Calculated properties

formula, space group, theory, bulk modulus [GPa]
(NH4)2Zn(H2P2O7)2·2H2O, P-1, r²SCAN+rVV10, 25
β-SrNH, -, DFT (r2SCAN), 55